Calculated properties

Formula  Symmetry  System  Theory  Remark  Result
kesterite Ag2ZnGeS4  I-4  temperature: 300  Boltzmann equation in PET-MAD, on a structure that the potential relaxed and DFT didn't  -  mean lattice thermal conductivity at 300 K by the Boltzmann equation in a learned potential 0.69 W/(m K); lattice thermal conductivity in its best direction at 300 K by the Boltzmann equation in a learned potential 0.72 W/(m K); lattice thermal conductivity in its worst direction at 300 K by the Boltzmann equation in a learned potential 0.64 W/(m K); ratio of the best direction's lattice thermal conductivity to the worst's at 300 K by the Boltzmann equation in a learned potential 1.12; mean lattice thermal conductivity with one isotope of each element at 300 K by the Boltzmann equation in a learned potential 0.70 W/(m K); mean width of the phonons, as a share of their frequency, at 300 K by the Boltzmann equation in a learned potential 4.95 %
Sc₂CoZn  Fm3̄m, cubic  double counting: fixed, bands: r2scan, kelvin: 600  r2SCAN+DMFT at 600 K with a fixed double counting  with mostly assumed scattering  paramagnet's electronic thermal conductivity at 600 K by DMFT 36.7 W/(m K)
AgCd₂AlS₄  I4̄2m, tetragonal  -  r2SCAN+rVV10  -  density 4.41 g/cm³; energy above competing phases 0 meV/atom; cohesive energy 3.58 eV/atom
(401̄) AgCuZrTe₃ surface  C2/m, monoclinic  -  r2SCAN+rVV10  -  surface energy 0.3 J/m2